Relaxed structures from a DFT study of these cases:
- Au on Si's site with added H near the interface of HfO2/SiO2 on Si0.75Ge0.25(001) strained to Si
- Au on Si's site near the interface of HfO2/SiO2 on Si0.75Ge0.25(001) strained to Si

They can include metastable forms and reference structures, such as a clean host or a free molecule. Learned potentials proposed many of the starting structures, and made any amorphous part.

A periodic cell (AuGe22H5Hf33O130Si99, charge +2), relaxed in r2SCAN:
290
Lattice="10.8885 0 0 0 10.8885 0 1.0626 -0.3853 38.1647" pbc="T T T"
O 2.85 2.779 0.12
Si 4.058 3.875 0.19
O 8.329 8.142 0.172
Si 9.489 9.28 0.17
Si 4.095 9.4 0.245
Si 1.599 1.762 0.302
Si 2.015 7.06 0.253
Si 7.518 1.806 0.442
Si 9.164 3.579 0.448
Si 7.222 6.98 0.376
Ge 2.847 0.062 1.534
Si 0.267 8.148 1.481
Si 8.531 0.066 1.623
Si 5.698 2.781 1.582
Si 3.081 5.516 1.629
Ge 5.605 8.193 1.629
Ge 8.325 5.382 1.729
Ge 0.072 2.767 1.769
Si 4.314 1.391 2.904
Si 9.831 6.797 2.924
Si 1.534 9.528 2.949
Ge 7.039 9.627 2.944
Ge 1.572 4.222 2.971
Si 6.93 4.08 3.113
Si 4.346 6.814 3.092
Si 9.777 1.299 3.166
Ge 8.427 8.166 4.339
Si 5.632 0.06 4.369
Ge 2.948 2.744 4.354
Si 8.36 2.719 4.426
Si 0.21 5.512 4.433
Si 2.922 8.208 4.361
Si 0.278 -0.042 4.458
Si 5.66 5.461 4.487
Si 1.578 6.859 5.744
Si 4.292 9.571 5.735
Si 1.599 1.374 5.789
Si 7.001 1.371 5.752
Si 4.269 4.113 5.775
Si 9.749 4.098 5.77
Si 7.058 6.811 5.772
Si 9.767 9.525 5.761
Ge 8.39 0.004 7.148
Ge 5.624 2.722 7.147
Si 5.667 8.18 7.089
Si 2.975 0.05 7.164
Si 0.227 2.739 7.158
Ge 2.908 5.482 7.175
Si 8.427 5.481 7.16
Ge 11.086 8.154 7.185
Si 9.761 1.386 8.542
Ge 6.995 4.151 8.516
Si 4.312 6.879 8.496
Si 7.048 9.45 8.481
Ge 1.577 9.586 8.547
Si 4.311 1.366 8.579
Si 1.558 4.093 8.566
Si 9.743 6.791 8.602
Si 5.699 10.782 9.818
Si 3.007 2.819 9.933
Si 5.653 5.562 9.902
Si 11.085 0.042 9.965
Ge 8.338 2.726 9.953
Si 11.089 5.424 9.972
Ge 2.956 8.184 9.981
Si 8.391 8.181 9.955
Si 7.008 1.18 11.241
Si 1.635 1.415 11.194
Si 9.675 4.114 11.325
Si 4.378 4.239 11.294
Si 1.546 6.806 11.338
Si 7.004 6.85 11.307
Si 4.383 9.558 11.303
Si 9.705 9.571 11.364
H 5.394 1.62 11.535
Ge 3.064 0.149 12.626
Ge 11.067 2.661 12.584
Si 2.996 5.534 12.718
Si 11.095 8.193 12.73
Au 5.695 2.763 12.791
Ge 8.295 5.467 12.768
Ge 5.682 8.186 12.787
Si 8.291 -0.019 12.858
Ge 1.589 4.069 13.904
Si 1.669 9.607 13.893
Si 9.751 1.336 14.084
Si 9.745 6.847 14.114
Si 4.219 6.91 14.205
Si 4.422 1.287 14.292
Si 6.908 4.15 14.273
Ge 7.004 9.514 14.399
Si 0.548 0.181 15.331
Si 2.674 2.514 15.296
Si 10.94 5.212 15.274
Si 8.688 2.981 15.38
Si 3.22 8.726 15.418
Si 5.812 5.808 15.549
Si 5.032 10.326 15.575
O 1.568 1.39 15.732
Si 8.261 7.847 15.681
O 9.822 4.102 15.797
O 7.035 6.812 15.941
H 0.82 5.816 16.378
O 3.029 3.356 16.621
O 8.168 2.189 16.698
O 11.189 10.236 16.713
O 5.054 5.485 16.94
O 2.413 8.584 16.853
H 5.342 10.647 16.996
O 8.909 8.108 17.151
Si 1.253 9.355 17.728
O 6.444 3.585 17.992
Si 7.82 2.741 18.196
Si 2.563 3.4 18.181
O 10.018 5.923 18.153
O 1.036 3.986 18.261
Si 5.287 4.673 18.324
Si 9.765 7.503 18.414
O 11.189 8.269 18.438
O 2.665 1.905 18.748
O 9.191 3.497 18.66
O 3.805 4.23 18.839
Si 10.472 4.51 18.845
O 1.977 10.276 18.828
O 7.379 1.542 19.151
O 5.954 5.576 19.477
Si 2.061 0.759 19.707
O 8.958 7.727 19.815
O 11.441 1.264 20.048
O 6.643 10.08 20.141
Si 7.503 0.556 20.424
O 10.699 4.771 20.402
O 9.106 0.281 20.559
O 2.926 0.567 21.042
Si 6.382 5.193 21
Si 10.365 1.035 21.213
O 7.821 4.523 21.245
Si 9.174 7.997 21.412
Hf 5.982 8.813 21.489
O 5.273 4.156 21.603
O 6.382 6.67 21.685
O 10.361 8.954 21.721
O 7.067 1.208 21.823
O 3.239 5.752 21.821
O 10.016 2.423 22.049
Hf 9.696 4.464 22.022
O 4.134 8.225 22.031
O 7.843 8.592 22.235
O 2.843 3.133 22.325
O 9.301 6.587 22.26
O 1.536 7.695 22.301
Si 3.874 4.362 22.357
O 11.003 0.275 22.494
Si 2.999 7.181 22.526
O 5.363 10.288 22.743
Hf 3.144 1.029 22.964
O 11.282 4.817 23.31
Hf 0.677 9.228 23.278
O 2.564 9.951 23.447
Hf 7.566 6.649 23.518
Hf 6.565 0.847 23.712
O 4.893 1.963 23.755
O 1.572 1.806 23.887
O 3.823 4.598 24.012
O 6.457 5.011 23.978
Hf 10.418 1.531 24.12
O 8.847 4.864 24.115
O 8.394 1.985 24.166
O 3.331 7.206 24.202
O 5.861 7.621 24.207
Hf 1.831 3.822 24.335
Hf 4.417 9.193 24.293
O 11.451 7.822 24.814
Hf 10.419 6.03 24.9
O 10.621 10.594 24.891
O 8.725 7.457 24.96
Hf 5.022 5.92 25.142
O 6.203 10.142 25.055
O 3.699 0.333 25.211
Hf 7.487 3.605 25.173
O 10.985 3.07 25.414
O 1.367 5.474 25.631
O 6.57 1.666 25.715
Hf 4.53 2.199 25.887
O 2.701 3.003 26.057
O 5.573 4.009 26.088
Hf 2.14 7.312 26.166
O 3.699 8.768 26.191
O 6.69 6.262 26.478
O 3.745 6.02 26.667
O 8.587 9.763 26.686
O 9.776 5.984 26.773
Hf 6.802 -0.258 26.921
Hf 8.282 7.581 26.95
Hf 10.505 10.414 26.943
O 1.438 0.77 27.008
O 1.261 9.111 27.024
O 7.981 3.747 27.066
Hf 3.002 10.47 27.059
O 9.908 1.447 27.184
Hf 0.92 2.709 27.308
O 4.674 0.879 27.512
O 6.485 8.796 27.714
Hf 6.493 4.906 28.046
O 1.922 6.891 28.228
O 9.956 7.933 28.184
O 7.252 1.117 28.354
O 10.374 3.9 28.364
Hf 8.859 2.483 28.528
O 2.225 3.779 28.477
O 4.887 3.649 28.604
Hf 3.358 5.463 28.642
O 8.006 6.158 28.709
Hf 9.938 5.842 28.904
O 5.206 6.372 29.005
O 2.752 9.705 29.017
O 10.603 10.324 29.03
Hf 0.818 8.502 29.126
Hf 5.581 1.867 29.35
O 0.91 1.854 29.509
Hf 5.755 8.308 29.541
O 7.279 3.455 29.559
O 5.389 10.456 29.806
O 3.718 1.488 30.062
Hf 2.345 2.952 30.349
O 11.05 6.928 30.278
O 9.257 1.867 30.433
O 2.892 5.102 30.537
O 7.372 8.187 30.523
Hf 10.883 0.478 30.734
Hf 3.588 10.341 30.664
O 9.518 4.65 30.898
O 4.388 8.447 31.046
O 0.914 9.35 31.039
O 5.842 2.479 31.393
Hf 7.913 3.225 31.537
O 1.935 0.843 31.763
O 1.044 3.676 31.806
Si 10.564 4.49 32.106
Si 7.695 8.396 32.089
O 3.49 3.367 32.227
O 7.064 4.912 32.23
Hf 11.146 7.851 32.27
O 9.869 0.076 32.433
O 2.376 7.199 32.418
O 9.155 7.84 32.378
O 7.439 9.945 32.46
Hf 2.497 5.171 32.593
Si 4.819 2.585 32.658
O 7.797 1.702 32.807
O 11.216 5.799 32.781
O 6.485 7.58 32.91
O 3.208 9.825 32.861
Si 8.394 0.233 33.062
Si 2.74 0.46 33.141
O 4.25 1.113 33.07
O 4.71 5.927 33.096
Hf 4.044 7.938 33.093
O 9.752 3.569 33.215
Si 6.359 5.927 33.23
O 5.433 3.31 33.994
O 11.206 8.699 34.082
O 1.919 0.766 34.469
O 2.415 5.166 34.573
O 8.252 0.039 34.694
O 7.173 5.828 34.654
Si 9.969 3.419 34.86
O 3.409 7.591 34.977
O 11.495 2.876 35.226
O 8.791 2.489 35.437
O 9.628 4.893 35.428
O 9.258 7.455 35.414
O 3.481 2.534 35.51
Si 5.107 2.785 35.504
Si 10.762 8.116 35.497
Si 1.947 1.958 35.564
Si 8.482 6.044 35.587
Si 2.431 6.427 35.57
Si 7.798 1.222 35.684
O 6.187 1.56 35.679
O 11.821 6.966 35.915
O 5.441 3.787 36.768
O 10.807 9.205 36.755
O 1.848 1.274 37.047
O 2.855 5.845 37.052
O 7.872 5.974 37.108
O 8.116 0.741 37.2
H 5.811 9.589 37.209
H 10.767 3.666 37.327
O 4.047 7.909 37.971

A periodic cell (AuGe22H5Hf33O130Si99, charge +2), relaxed in r2SCAN:
290
Lattice="10.8885 0 0 0 10.8885 0 1.0626 -0.3853 38.1647" pbc="T T T"
O 2.833 2.78 0.117
Si 4.038 3.879 0.185
O 8.308 8.143 0.168
Si 9.469 9.281 0.164
Si 4.07 9.402 0.241
Si 1.581 1.763 0.296
Si 1.992 7.058 0.25
Si 7.496 1.807 0.439
Si 9.141 3.58 0.444
Si 7.202 6.981 0.369
Ge 2.822 0.063 1.531
Si 0.243 8.148 1.478
Si 8.508 0.066 1.617
Si 5.676 2.788 1.579
Si 3.058 5.516 1.627
Ge 5.582 8.193 1.623
Ge 8.302 5.384 1.726
Ge 0.05 2.767 1.763
Si 4.287 1.399 2.895
Si 9.805 6.798 2.92
Si 1.508 9.529 2.946
Ge 7.014 9.628 2.937
Ge 1.547 4.223 2.967
Si 6.904 4.088 3.112
Si 4.323 6.815 3.087
Si 9.751 1.301 3.16
Ge 8.398 8.166 4.338
Si 5.606 0.072 4.352
Ge 2.918 2.741 4.354
Si 8.334 2.72 4.422
Si 0.18 5.513 4.426
Si 2.896 8.208 4.354
Si 0.245 -0.042 4.455
Si 5.635 5.468 4.492
Si 6.973 1.372 5.744
Si 1.549 6.858 5.734
Si 4.269 9.582 5.713
Si 1.563 1.372 5.787
Si 4.243 4.111 5.769
Si 9.719 4.1 5.765
Si 7.032 6.819 5.782
Si 9.735 9.523 5.762
Si 2.944 0.043 7.15
Ge 8.351 0.002 7.15
Ge 5.604 2.725 7.142
Si 5.649 8.225 7.081
Si 11.07 2.733 7.16
Ge 2.876 5.48 7.158
Si 8.399 5.476 7.165
Ge 11.054 8.15 7.18
Si 4.277 6.913 8.442
Si 9.708 1.384 8.547
Ge 6.982 4.135 8.53
Si 7.011 9.48 8.519
Ge 1.546 9.584 8.54
Si 4.294 1.346 8.555
Si 1.523 4.089 8.552
Si 9.718 6.787 8.603
Si 5.619 5.617 9.823
Si 5.661 -0.064 9.873
Si 11.036 0.029 9.949
Si 2.955 2.761 9.882
Ge 8.268 2.676 10.01
Si 11.057 5.408 9.975
Ge 2.924 8.171 9.965
Si 8.363 8.173 9.96
Si 1.59 1.385 11.178
Si 4.293 4.263 11.164
Si 9.647 4.087 11.323
Si 1.544 6.77 11.332
Si 6.986 6.822 11.305
Si 4.357 9.527 11.288
Si 6.885 1.21 11.362
Si 9.695 9.544 11.369
H 5.86 3.961 11.64
Ge 2.997 0.086 12.584
Ge 11.054 2.649 12.588
Si 3.019 5.515 12.734
Si 11.084 8.149 12.728
Si 8.303 -0.017 12.835
Au 5.669 2.726 12.85
Ge 8.271 5.435 12.788
Ge 5.688 8.187 12.78
Ge 1.594 4.054 13.892
Si 1.643 9.562 13.892
Si 9.751 1.323 14.099
Si 9.735 6.813 14.116
Si 4.387 1.242 14.168
Si 4.259 6.896 14.21
Si 6.956 4.132 14.356
Ge 7.042 9.514 14.38
Si 0.553 0.155 15.33
Si 2.689 2.492 15.266
Si 10.97 5.205 15.283
Si 8.733 2.987 15.418
Si 3.235 8.718 15.394
Si 5.052 10.334 15.507
Si 5.856 5.815 15.575
O 1.609 1.347 15.698
Si 8.279 7.853 15.691
O 9.915 4.06 15.845
O 7.022 6.872 15.997
H 0.876 5.836 16.354
O 3.059 3.312 16.601
O 8.224 2.165 16.725
O 11.217 10.232 16.73
O 2.452 8.59 16.845
H 5.324 -0.164 16.917
O 5.067 5.478 16.947
O 8.963 8.111 17.145
Si 1.288 9.345 17.73
O 6.48 3.581 17.98
O 10.054 5.912 18.142
Si 7.85 2.733 18.208
Si 2.59 3.372 18.163
O 1.067 3.971 18.251
Si 5.312 4.655 18.32
Si 9.806 7.493 18.409
O 11.235 8.249 18.439
O 2.684 1.88 18.736
O 9.216 3.493 18.681
O 3.831 4.198 18.825
Si 10.506 4.5 18.84
O 2.01 10.255 18.841
O 7.389 1.546 19.169
O 5.968 5.557 19.479
Si 2.084 0.745 19.708
O 8.993 7.714 19.807
O 0.576 1.25 20.046
O 6.66 10.074 20.142
Si 7.521 0.548 20.429
O 10.733 4.769 20.398
O 9.125 0.274 20.554
O 2.949 0.564 21.046
Si 6.396 5.182 21.002
Si 10.385 1.027 21.209
O 7.838 4.518 21.25
Si 9.195 7.988 21.405
Hf 5.997 8.806 21.489
O 5.288 4.145 21.608
O 6.393 6.662 21.683
O 10.377 8.95 21.718
O 7.092 1.194 21.832
O 3.256 5.745 21.821
O 10.034 2.417 22.043
Hf 9.719 4.46 22.012
O 4.147 8.22 22.029
O 7.861 8.58 22.226
O 2.855 3.128 22.328
O 9.322 6.581 22.256
O 1.549 7.687 22.301
Si 3.888 4.355 22.359
O 11.02 0.269 22.493
Si 3.013 7.175 22.524
O 5.379 10.28 22.745
Hf 3.157 1.025 22.968
O 11.296 4.811 23.309
Hf 0.691 9.222 23.277
O 2.577 9.945 23.447
Hf 7.581 6.64 23.511
Hf 6.578 0.839 23.717
O 4.908 1.958 23.756
O 1.584 1.801 23.889
O 3.836 4.593 24.014
O 6.47 5.007 23.978
Hf 10.43 1.527 24.116
O 8.861 4.858 24.11
O 8.407 1.98 24.167
O 3.344 7.2 24.2
O 5.876 7.616 24.201
Hf 1.844 3.817 24.335
Hf 4.43 9.185 24.291
O 11.463 7.817 24.812
Hf 10.43 6.024 24.898
O 10.63 10.589 24.888
O 8.735 7.451 24.956
Hf 5.035 5.918 25.14
O 6.212 10.136 25.059
O 3.709 0.331 25.21
Hf 7.502 3.601 25.171
O 10.994 3.066 25.413
O 1.377 5.469 25.631
O 6.582 1.661 25.718
Hf 4.542 2.197 25.888
O 2.712 2.998 26.058
O 5.586 4.006 26.087
Hf 2.151 7.308 26.164
O 3.709 8.764 26.189
O 6.697 6.26 26.477
O 3.756 6.016 26.666
O 8.595 9.758 26.684
O 9.784 5.979 26.77
Hf 6.811 -0.263 26.923
Hf 8.29 7.577 26.946
Hf 10.513 10.41 26.939
O 1.445 0.765 27.005
O 1.27 9.107 27.022
O 7.991 3.744 27.065
Hf 3.01 10.467 27.055
O 9.915 1.443 27.184
Hf 0.927 2.704 27.306
O 4.681 0.876 27.511
O 6.492 8.792 27.714
Hf 6.499 4.902 28.043
O 1.931 6.887 28.226
O 9.965 7.928 28.181
O 7.259 1.113 28.356
O 10.381 3.896 28.363
Hf 8.866 2.48 28.527
O 2.23 3.774 28.476
O 4.892 3.645 28.599
Hf 3.365 5.457 28.639
O 8.013 6.154 28.706
Hf 9.945 5.838 28.9
O 5.212 6.366 29.005
O 2.758 9.702 29.014
O 10.608 10.319 29.027
Hf 0.825 8.498 29.123
Hf 5.585 1.863 29.348
O 0.912 1.849 29.506
Hf 5.757 8.304 29.538
O 7.282 3.45 29.556
O 5.393 10.453 29.806
O 3.721 1.486 30.059
Hf 2.346 2.948 30.347
O 11.055 6.925 30.276
O 9.261 1.865 30.432
O 2.894 5.099 30.534
O 7.374 8.182 30.52
Hf 10.885 0.474 30.731
Hf 3.592 10.339 30.661
O 9.518 4.648 30.893
O 4.389 8.444 31.044
O 0.916 9.347 31.037
O 5.842 2.478 31.391
Hf 7.914 3.222 31.534
O 1.936 0.841 31.76
O 1.043 3.674 31.803
Si 10.563 4.488 32.102
Si 7.695 8.392 32.086
O 3.487 3.364 32.225
O 7.062 4.909 32.224
Hf 11.145 7.848 32.266
O 9.868 0.072 32.431
O 2.374 7.197 32.415
O 9.154 7.835 32.376
O 7.438 9.941 32.457
Hf 2.496 5.169 32.589
Si 4.818 2.583 32.654
O 7.796 1.698 32.803
O 11.215 5.796 32.778
O 6.483 7.576 32.906
O 3.209 9.823 32.859
Si 8.392 0.229 33.059
Si 2.74 0.458 33.138
O 4.249 1.112 33.069
O 4.706 5.924 33.091
Hf 4.042 7.936 33.09
O 9.747 3.568 33.21
Si 6.355 5.923 33.223
O 5.427 3.312 33.99
O 11.201 8.698 34.078
O 1.914 0.764 34.463
O 2.411 5.163 34.569
O 7.166 5.823 34.648
O 8.246 0.038 34.692
Si 9.962 3.418 34.854
O 3.406 7.588 34.974
O 11.488 2.875 35.221
O 8.783 2.488 35.432
O 9.622 4.891 35.424
O 9.251 7.452 35.409
O 3.473 2.533 35.505
Si 5.098 2.786 35.499
Si 10.754 8.114 35.492
Si 1.938 1.956 35.557
Si 8.475 6.041 35.581
Si 2.425 6.425 35.565
Si 7.788 1.221 35.678
O 6.178 1.561 35.674
O 11.815 6.966 35.911
O 5.427 3.789 36.764
O 10.793 9.203 36.75
O 1.835 1.273 37.04
O 2.842 5.842 37.049
O 7.861 5.971 37.101
O 8.1 0.742 37.196
H 5.783 9.591 37.204
H 10.743 3.667 37.323
O 4.02 7.911 37.971

A periodic cell (AuGe22H5Hf33O130Si99, charge +2), relaxed in r2SCAN:
290
Lattice="10.8885 0 0 0 10.8885 0 1.0626 -0.3853 38.1647" pbc="T T T"
O 2.804 2.779 0.116
Si 4.012 3.873 0.187
O 8.281 8.143 0.167
Si 9.445 9.277 0.165
Si 4.041 9.398 0.244
Si 1.554 1.759 0.295
Si 1.966 7.053 0.252
Si 7.468 1.802 0.443
Si 9.113 3.576 0.448
Si 7.177 6.978 0.368
Ge 2.791 0.059 1.532
Si 0.214 8.14 1.48
Si 8.479 0.059 1.619
Si 5.642 2.779 1.581
Si 3.031 5.51 1.628
Ge 5.554 8.187 1.621
Ge 8.271 5.379 1.728
Ge 10.91 2.76 1.762
Si 4.255 1.389 2.9
Si 9.774 6.794 2.922
Si 1.476 9.524 2.945
Ge 6.986 9.62 2.939
Ge 1.518 4.216 2.966
Si 6.867 4.085 3.109
Si 4.293 6.811 3.087
Si 9.721 1.296 3.16
Ge 8.365 8.157 4.344
Si 5.574 0.06 4.355
Ge 2.882 2.734 4.359
Si 8.291 2.713 4.414
Si 0.149 5.504 4.426
Si 2.865 8.205 4.353
Si 5.601 5.465 4.494
Si 0.212 10.839 4.457
Si 6.938 1.363 5.745
Si 1.518 6.854 5.729
Si 4.237 9.571 5.72
Si 1.525 1.365 5.792
Si 4.212 4.103 5.768
Si 9.67 4.095 5.75
Si 6.996 6.814 5.791
Si 9.702 9.517 5.765
Ge 5.57 2.717 7.146
Si 11.002 2.722 7.144
Si 5.612 8.214 7.097
Si 2.917 0.04 7.152
Ge 8.311 -0.009 7.155
Ge 2.844 5.474 7.155
Si 8.366 5.465 7.168
Ge 11.025 8.143 7.181
Si 1.439 4.093 8.502
Ge 6.956 4.115 8.534
Si 4.258 6.881 8.458
Si 6.969 9.482 8.536
Ge 1.525 9.573 8.535
Si 4.249 1.358 8.564
Si 9.66 1.368 8.56
Si 9.678 6.788 8.602
Si 2.845 2.781 9.824
Si 5.602 5.576 9.844
Si 5.622 -0.051 9.892
Si 11.003 0.004 9.945
Ge 8.233 2.673 10.042
Si 11.025 5.414 9.966
Ge 2.897 8.153 9.962
Si 8.327 8.164 9.97
Si 4.143 4.285 11.085
Si 1.543 1.384 11.153
Si 9.642 4.079 11.324
Si 1.501 6.78 11.336
Si 6.96 6.798 11.316
Si 4.334 9.505 11.284
Si 6.919 1.131 11.414
Si 9.693 9.508 11.377
H 5.128 3.349 11.734
Ge 2.959 0.078 12.538
Ge 11.051 2.651 12.591
Si 2.979 5.541 12.694
Si 11.065 8.131 12.743
Ge 8.288 5.431 12.781
Ge 5.685 8.185 12.78
Si 8.36 -0.055 12.851
Au 6.104 2.517 13.195
Ge 1.611 4.06 13.869
Si 1.646 9.547 13.879
Si 4.373 1.188 14.105
Si 9.776 1.33 14.117
Si 9.737 6.782 14.151
Si 4.258 6.873 14.19
Ge 7.065 9.502 14.376
Si 7.111 4.195 14.493
Si 2.731 2.509 15.228
Si 0.592 0.158 15.318
Si 11.043 5.207 15.312
Si 3.248 8.703 15.377
Si 8.857 3.009 15.497
Si 5.063 10.318 15.476
O 1.682 1.33 15.647
Si 5.861 5.84 15.593
Si 8.279 7.855 15.704
O 10.089 4.013 15.946
O 6.975 6.944 16.037
H 0.975 5.89 16.334
O 3.082 3.309 16.581
O 11.259 10.257 16.732
O 8.316 2.156 16.773
O 2.472 8.592 16.833
H 5.313 -0.129 16.876
O 5.065 5.477 16.952
O 8.981 8.112 17.149
Si 1.317 9.351 17.727
O 6.535 3.604 17.95
Si 2.622 3.358 18.149
O 10.094 5.916 18.134
Si 7.891 2.746 18.233
O 1.111 3.977 18.267
Si 5.344 4.647 18.315
Si 9.832 7.495 18.407
O 11.256 8.258 18.43
O 2.702 1.86 18.707
O 9.25 3.508 18.725
O 3.874 4.159 18.82
Si 10.548 4.512 18.85
O 2.04 10.242 18.852
O 7.388 1.582 19.198
O 5.988 5.549 19.479
Si 2.11 0.741 19.704
O 9.018 7.71 19.806
O 0.603 1.251 20.042
O 6.677 10.086 20.143
Si 7.54 0.557 20.437
O 10.77 4.8 20.405
O 9.147 0.287 20.537
O 2.976 0.577 21.042
Si 6.41 5.186 21.006
Si 10.405 1.035 21.201
O 7.854 4.528 21.258
Si 9.211 7.992 21.403
Hf 6.009 8.816 21.489
O 5.301 4.151 21.613
O 6.403 6.669 21.679
O 10.389 8.96 21.715
O 7.122 1.189 21.848
O 3.27 5.753 21.819
O 10.052 2.426 22.034
Hf 9.74 4.47 22.008
O 4.159 8.228 22.026
O 7.874 8.583 22.219
O 2.867 3.135 22.329
O 9.339 6.589 22.26
O 1.561 7.695 22.298
Si 3.9 4.362 22.36
O 11.034 0.277 22.488
Si 3.025 7.183 22.521
O 5.391 10.287 22.747
Hf 3.171 1.034 22.968
O 11.308 4.817 23.311
Hf 0.703 9.229 23.274
O 2.589 9.953 23.444
Hf 7.593 6.646 23.507
Hf 6.591 0.843 23.727
O 4.921 1.965 23.759
O 1.596 1.808 23.889
O 3.845 4.601 24.014
O 6.481 5.015 23.978
Hf 10.441 1.534 24.11
O 8.872 4.864 24.108
O 8.42 1.989 24.171
O 3.355 7.208 24.198
O 5.886 7.623 24.198
Hf 1.855 3.823 24.338
Hf 4.439 9.192 24.291
O 11.472 7.823 24.809
Hf 10.438 6.031 24.898
O 10.637 10.597 24.885
O 8.741 7.456 24.956
Hf 5.045 5.926 25.14
O 6.22 10.139 25.064
O 3.718 0.338 25.21
Hf 7.513 3.608 25.17
O 11.003 3.07 25.411
O 1.385 5.475 25.633
O 6.593 1.666 25.723
Hf 4.551 2.203 25.891
O 2.721 3.004 26.06
O 5.595 4.012 26.085
Hf 2.159 7.314 26.164
O 3.716 8.77 26.189
O 6.702 6.267 26.478
O 3.764 6.022 26.665
O 8.602 9.763 26.685
O 9.79 5.984 26.769
Hf 6.818 -0.258 26.928
Hf 8.296 7.582 26.946
Hf 10.52 10.417 26.936
O 1.45 0.771 27.003
O 1.275 9.112 27.021
O 7.997 3.751 27.067
Hf 3.016 10.472 27.054
O 9.92 1.449 27.185
Hf 0.93 2.709 27.305
O 4.688 0.879 27.513
O 6.498 8.796 27.717
Hf 6.503 4.906 28.041
O 1.937 6.893 28.226
O 9.969 7.931 28.182
O 7.264 1.116 28.361
O 10.386 3.901 28.364
Hf 8.87 2.485 28.528
O 2.233 3.777 28.475
O 4.895 3.647 28.593
Hf 3.369 5.459 28.637
O 8.017 6.158 28.705
Hf 9.948 5.842 28.9
O 5.214 6.369 29.006
O 2.76 9.707 29.014
O 10.612 10.324 29.024
Hf 0.828 8.502 29.123
Hf 5.588 1.868 29.348
O 0.911 1.852 29.504
Hf 5.756 8.307 29.538
O 7.283 3.454 29.557
O 5.395 10.457 29.807
O 3.721 1.491 30.058
Hf 2.344 2.951 30.346
O 11.058 6.928 30.276
O 9.262 1.87 30.434
O 2.895 5.102 30.532
O 7.371 8.182 30.521
Hf 10.884 0.477 30.73
Hf 3.594 10.344 30.662
O 9.515 4.653 30.892
O 4.388 8.448 31.045
O 0.912 9.351 31.037
O 5.839 2.484 31.392
Hf 7.912 3.226 31.534
O 1.933 0.845 31.756
O 1.039 3.679 31.801
Si 10.559 4.492 32.101
Si 7.691 8.393 32.087
O 3.482 3.366 32.224
O 7.056 4.912 32.222
Hf 11.141 7.852 32.266
O 9.865 0.073 32.429
O 2.369 7.202 32.414
O 9.149 7.835 32.375
O 7.435 9.942 32.456
Hf 2.492 5.173 32.586
Si 4.813 2.587 32.654
O 7.792 1.7 32.8
O 11.21 5.8 32.779
O 6.478 7.579 32.906
O 3.204 9.826 32.859
Si 8.389 0.231 33.057
Si 2.735 0.462 33.136
O 4.244 1.115 33.067
O 4.699 5.927 33.087
Hf 4.036 7.94 33.091
O 9.74 3.572 33.208
Si 6.347 5.925 33.221
O 5.417 3.316 33.992
O 11.191 8.701 34.08
O 1.903 0.766 34.457
O 2.405 5.164 34.566
O 7.155 5.823 34.647
O 8.24 0.04 34.69
Si 9.951 3.419 34.853
O 3.399 7.587 34.975
O 11.476 2.876 35.22
O 8.771 2.489 35.43
O 9.611 4.892 35.423
O 9.239 7.451 35.409
O 3.46 2.53 35.504
Si 5.085 2.785 35.5
Si 10.742 8.114 35.491
Si 1.925 1.956 35.555
Si 8.463 6.041 35.58
Si 2.415 6.424 35.563
Si 7.777 1.222 35.675
O 6.166 1.561 35.67
O 11.805 6.966 35.907
O 5.409 3.784 36.768
O 10.777 9.2 36.754
O 1.815 1.269 37.036
O 2.826 5.838 37.048
O 7.844 5.969 37.098
O 8.084 0.742 37.194
H 5.754 9.589 37.207
H 10.712 3.659 37.325
O 3.989 7.91 37.975
